DFT results

| compound | symmetry | case | theory | remark | substitutional energy [eV] |
|---|---|---|---|---|---|
| ScInGa2O6 | Cm | N substituting for O (next to 3 Ga), 1 in 18 | r2SCAN+D3(BJ)-ATM | - | 4.41 |
| AlCo2Si2 | P-3m1 | Al-site Zn, sublattice concentration 1/9 | DFT-PBEsol | - | 0.94 |
| Ir5MgSc6 | C2/m | Ir-site Rh (site 1 of 3), sublattice concentration 1/10 | DFT-PBEsol | - | 0.16 |
| BaO3Ti | C2221 | Ba-site Lu (site 1 of 2), sublattice concentration 1/6 | mBEEF | doubtful: it includes the strain energy of another functional's geometry | 1.17 |